Calculated properties

* Ir(acac)(CO)2 on Ir(211) at a precoverage of 5.5 H per nm², 1.82 nm² cell, acac: acetylacetonate: rev-vdW-DF2 (remark: an adsorbed state may be short-lived) length of the longest Ir-C bond within the adsorbed species 2.13 Å